Task: estimate the r2SCAN result for InMoN2 [P-31m, trigonal].
Answer: formation enthalpy -0.3 eV per atom

Q: What does r2SCAN+U+rVV10 give for V2OCl4 [Pnna, orthorhombic]?
A: The formation enthalpy is -1.7 eV per atom.